We ran r2SCANh on monoclinic tungsten trioxide in P21/c, monoclinic and found that its high-frequency dielectric constant is 4.95, its lowest zone-center optical phonon frequency is 58 cm⁻¹ and its highest zone-centre vibrational frequency including the LO shift is 1095 cm⁻¹. When WO3 (phase not stated) is measured, the electronic permittivity is 5 (298 K, evaporated film).

When orthorhombic KGe2N3 in Cmc21, orthorhombic is calculated with r²SCAN, the high-frequency dielectric constant is 4.88, the lowest zone-center optical phonon frequency is 139 cm⁻¹, the highest zone-centre vibrational frequency including the LO shift is 1067 cm⁻¹ and the mean wavenumber of the polar vibrational modes is 359 cm⁻¹.

When trigonal MnSrTeO6 in P312, trigonal is calculated with HSE06, on the structure from r2SCAN, the high-frequency dielectric constant is 3.81.

When tetragonal W2Y2O7 in I41/a, tetragonal is calculated with HSE06, on the structure from r2SCAN+U, the high-frequency dielectric constant is 5.99.

We ran r2SCANh on adamite (Zn2AsO5H) and found that its high-frequency dielectric constant is 2.98, its lowest zone-center optical phonon frequency is 44 cm⁻¹ and its highest zone-centre vibrational frequency including the LO shift is 3794 cm⁻¹.

We ran HSE06, on the structure from r2SCAN+U on monoclinic V5O12 in P21/c, monoclinic and found that its high-frequency dielectric constant is 5.02.

When orthorhombic CdCaO2 in Pmma, orthorhombic is calculated with HSE, the high-frequency dielectric constant is 3.60, the lowest zone-center optical phonon frequency is 50 cm⁻¹ and the highest zone-centre vibrational frequency including the LO shift is 547 cm⁻¹.

We ran r2SCANh on rhombohedral PrBa2SbO6 in R-3, rhombohedral and found that its high-frequency dielectric constant is 3.86, its lowest zone-center optical phonon frequency is 34 cm⁻¹ and its highest zone-centre vibrational frequency including the LO shift is 753 cm⁻¹.

When orthorhombic CdLuCsTe3 in Cmcm, orthorhombic is calculated with HSE, the high-frequency dielectric constant is 5.68, the lowest zone-center optical phonon frequency is 27 cm⁻¹ and the highest zone-centre vibrational frequency including the LO shift is 175 cm⁻¹.

We ran r²SCAN on orthorhombic Ga3ZnON3 in Pmn21, orthorhombic and found that its high-frequency dielectric constant is 5.13, its lowest zone-center optical phonon frequency is 88 cm⁻¹, its highest zone-centre vibrational frequency including the LO shift is 727 cm⁻¹ and its mean wavenumber of the polar vibrational modes is 473 cm⁻¹.

When monoclinic Zn3MgO4 in Cm, monoclinic is calculated with r²SCAN, the high-frequency dielectric constant is 3.81, the lowest zone-center optical phonon frequency is 102 cm⁻¹, the highest zone-centre vibrational frequency including the LO shift is 632 cm⁻¹ and the mean wavenumber of the polar vibrational modes is 404 cm⁻¹.

We ran r²SCAN on rhombohedral Bi3SbTe6 in R3m, rhombohedral and found that its high-frequency dielectric constant is 26.39.

When ilmenite-type MgGeO3 in R-3 is calculated with r²SCAN, the high-frequency dielectric constant is 3.38, the lowest zone-center optical phonon frequency is 204 cm⁻¹, the highest zone-centre vibrational frequency including the LO shift is 758 cm⁻¹, the wavenumber of the lowest infrared-active vibration is 310 cm⁻¹ and the zero-frequency birefringence is 0.

When monoclinic sodium triniobate in P21/c, monoclinic is calculated with HSE, the high-frequency dielectric constant is 4.51, the lowest zone-center optical phonon frequency is 57 cm⁻¹ and the highest zone-centre vibrational frequency including the LO shift is 941 cm⁻¹.

When Ba2Sc2O5 in Ima2 is calculated with PBE0, the high-frequency dielectric constant is 3.72, the lowest zone-center optical phonon frequency is 83 cm⁻¹ and the highest zone-centre vibrational frequency including the LO shift is 736 cm⁻¹.

We ran r2SCANh on monoclinic Al3InN4 in Cm, monoclinic and found that its high-frequency dielectric constant is 4.63, its lowest zone-center optical phonon frequency is 141 cm⁻¹ and its highest zone-centre vibrational frequency including the LO shift is 864 cm⁻¹.

We ran r2SCANh on chalcopyrite zinc silicon arsenide and found that its high-frequency dielectric constant is 10.21, its lowest zone-center optical phonon frequency is 83 cm⁻¹ and its highest zone-centre vibrational frequency including the LO shift is 417 cm⁻¹. When it is measured, the electronic permittivity is 10.308 (in the basal plane).

When Na2Zr(OH)6 in P-3 is calculated with r²SCAN, the high-frequency dielectric constant is 2.65.

We ran HSE06, on the structure from r2SCAN on monoclinic Ti2Si2O7 in C2/m, monoclinic and found that its high-frequency dielectric constant is 3.39.

We ran HSE06, on the structure from r2SCAN+rVV10 on tetragonal MnZn3S4 in I-42m, tetragonal and found that its high-frequency dielectric constant is 5.12.

When orthorhombic CaHfO3 in Pnma is calculated with HSE, the high-frequency dielectric constant is 3.86, the lowest zone-center optical phonon frequency is 86 cm⁻¹ and the highest zone-centre vibrational frequency including the LO shift is 798 cm⁻¹.

We ran HSEsol on Mg2CdTe3 in Cc and found that its high-frequency dielectric constant is 5.60, its lowest zone-center optical phonon frequency is 34 cm⁻¹ and its highest zone-centre vibrational frequency including the LO shift is 282 cm⁻¹.

We ran HSE06, on the structure from r2SCAN+U on orthorhombic V2SrO5 in Pmmn, orthorhombic and found that its high-frequency dielectric constant is 3.76.

When chalcopyrite copper aluminum ditelluride is calculated with r²SCAN, the high-frequency dielectric constant is 8.58.